Crystal	Space group	Case	Functional	Remark	Result
hydroxylated β-Ga2O3(010), with 5.8 terminal OH and 5.8 bridging OH per nm²	-	C atom (in C2H3O2; bonded to 2 O and C) of the adsorbed product of the step OH* + AcOH → OAc* + H2O, coverage 0.73 per nm²	HSE06 ΔSCF on r2SCAN+rVV10 geometries	its lab check passed, but had no case like this; the product may have lower forms; less sure, as electrons probably drifted into a level that the hole pulls down	BE(C 1s) relative to E_vac of the surface prior to adsorption (single-line experimental calibration) 294.12 eV
F-terminated monoclinic HfO2(001) (7.6 bridging F/nm²)	-	N atom (bonded to H and 2 C, and to Hf of the surface; donating an H bond to O) of intact adsorbed HNMe2, areal coverage of 0.95 per square nanometer	r2SCAN ΔSCF on r2SCAN+rVV10 geometries	its lab check passed, but had no case like this; one of several forms of this termination; the surface is metastable, as it has a lower form	BE(N 1s) relative to E_vac of the surface prior to adsorption (single-line experimental calibration) 405.60 eV
amorphous oxide of In and Zn in the atomic ratio 1:5	-	In atom (bonded to 5 O at 2.06 to 2.26 Å), melt-quench model no. 4, without defects	r2SCAN with semicore states	such values missed their lab check, which had only other elements; a learned potential made the glass	C_Q (e²qQ/h) of ¹¹⁵In 134 MHz
F-Ge(110) surface with each top Ge atom singly terminated	-	etch step (*Ge)(*GeF)2GeF + HCl(g) → (*Ge)(*GeF)GeClF + *GeHF (HCl breaking the Ge-Ge chain bond), supercell cross-section 1.36 nm²	HSE06-D3(BJ)//r2SCAN+rVV10	not checked against measurements; other bonds change too	relative energy of the product at the best site found (separated reactants as zero) 0.44 eV
amorphous multicomponent oxide with In, Ga and Zn cations in a mole ratio of 2:1:2	-	O atom (bonded to 3 In at 2.10 to 2.15 Å), melt-quench model no. 6, without defects	LAK on r2SCAN geometries	such values missed their lab check; a learned potential made the glass	¹⁷O quadrupole coupling C_Q (eQV_zz/h) 2.72 MHz
rutile SnO2	P42/mnm	Al on Sn's site next to Ta on Sn's site, charge +1, spin 1/2, about Cs symmetry, nucleus: Sn with 6 O at 2.03 to 2.25 Å, 2.25 Å from the atom with the most spin	DD-PBE0 on HSE06 geometries	-	integrated spin magnetization in the atom's Voronoi volume -0.006 electrons
BH2 on Cl/Mo(321) at an Cl precoverage of 7.2 atoms/nm²	-	cell cross-section 1.11 nm^2	r2SCAN+rVV10//rev-vdW-DF2	the same calculation in rev-vdW-DF2 missed its lab check on clean surfaces; the layer rearranges into a higher form than its reference, and a lower one may exist	formation energy relative to BH3(g) and H2(g) -2.48 eV; change in E_ads with respect to the pristine surface (positive = less strongly bound) 0.47 eV
SiO2 (amorphous, 4.1 surface OH per nm²)	-	N atom (in C6H16N2Zr; bonded to 2 C and Zr; one of 2 alike) of the adsorbed product of the step O-H* + O-Zr(NEtMe)3* → (O)2Zr(NEtMe)2* + HNEtMe (earlier: Zr(NEtMe)4 binds at O-H and loses NEtMe as HNEtMe), areal coverage of 0.69 per square nanometer	r2SCAN ΔSCF on r2SCAN+rVV10 geometries	its lab check passed, but had no case like this; one small patch, and a learned potential made the glass; the surface is metastable, as it has a lower form; the product may have lower forms	BE(N 1s) relative to E_vac of the surface prior to adsorption (single-line experimental calibration) 403.27 eV
isolated Ag(ads) on biaxially strained Cu(110) (ε = −3%, compressive)	-	-	GGA-PBEsol	not checked against measurements	hopping diffusion barrier E_hop along the lowest-barrier direction 0.295 eV; surface migration energy by the hopping mechanism, second easiest direction 0.940 eV; activation energy for adatom exchange with a surface atom 0.317 eV
Hf-for-Cu substitution in amorphous Cu50Zr50	-	site-averaged	r2SCAN meta-GGA	a learned potential made the glass	magnetic moment of Hf 0 μ_B; d_min(Hf–X), X = any neighbouring atom 2.56 Å
gallium nitride (GaN)	P63mc	N recoil, WZ, PKA coordinated by 4 Ga, 192 atoms, 0 K, [0.11 0.08 -0.19 -1] recoil, 10° to a PKA→bonded neighbor vector, impact parameter b = 0.3 Å for Ga 1.9 Å downrange, single run, E_PKA = 32.6 eV	r2SCAN molecular dynamics	-	recoil atom kinetic energy after 293.44 fs 0.14 eV; recoil atom kinetic energy after 437.3 fs 0.33 eV; recoil atom kinetic energy after 658.34 fs 0.09 eV
InGaZnO4 in non-crystalline form	-	reaction Zn-O + NH3 → Zn-NH2 + H-O of one molecule with one Zn-O bond, at one 1.97 Å bond picked for a low transition state, with the attacked Zn bonded to 5 O, and the leaving O to 2 Zn, 1 Ga and 1 In at angles of 91°, 104° and 148° to the bond	PBE0-D3(BJ) on r2SCAN+rVV10 geometries	a learned potential made the glass; the attacked bond doesn't fully break	calculated cell bandgap at the Γ point after the reaction 3.42 eV
free-standing Hf0.5Zr0.5O2 slab (parent phase: monoclinic P21/c, orientation: (111), cation layers: 6)	-	Hf and Zr in alternate planes, bare, doped with 1 Ge for Hf per 49 Å² cell, dopants in the outermost cation layer	r2SCAN on r2SCAN+rVV10 geometries	the same calculation in r2SCAN+rVV10 missed its lab check; includes a lasting rearrangement of the host	E(Ge at site) − E(Ge at mid-film), negative if favorable -0.918 eV per Ge
clean (2 × 1) Si(001) surface	-	gain peak (mostly the scissor of NH2 bonded to Ge) in the infrared difference spectrum (after less before, reacting groups only, field normal to the surface, 20 cm-1 line width) of the step NH3(g) → NH2* + H* (at neighbouring atoms of two dimers in one row (bare Ge and bare Ge)), supercell cross-section 2.4 nm²	r2SCAN+rVV10	not checked against measurements; the product may have lower forms	per-cell gain in infrared absorption intensity, given as that of one equally tall line 6.3 km/mol
monoclinic ZrO2	P21/c	defect pair of N on the O site and La on the Zr site (NO–LaZr), charge +3, spin 1/2, on the O site with 3 Zr at a mean 2.09 Å, about C1 symmetry, nucleus: Zr with 7 O at 2.04 to 2.31 Å, 3.08 Å from the atom with the most spin	DD-PBE0 on HSE06 geometries	-	⁹¹Zr quadrupole coupling constant CQ -35.8 MHz; integrated spin magnetization in the atom's Voronoi volume 0.010 electrons
amorphous In-Ga oxide (In:Ga = 1:5)	-	O atom (bonded to 1 In and 3 Ga; to 1 In and 2 Ga without the defect; 2.70 Å from the defect) at an O vacancy with two H 3.9 and 4.1 Å away (charge 0; as two H on metals; the missing O was bonded to 3 Ga; the metals nearest to the vacant site are Ga at 2.1 Å, Ga at 2.1 Å, Ga at 2.8 Å, Ga at 2.9 Å and Ga at 2.9 Å)	r2SCAN meta-GGA	not checked against measurements; a learned potential made the glass; includes a lasting rearrangement of the glass; with the core hole its sign may differ	initial-state O 1s core-level binding energy shift relative to the O average in the defect-free film -0.02 eV; O 1s BE shift (initial state only, same atom, defective minus pristine) -0.18 eV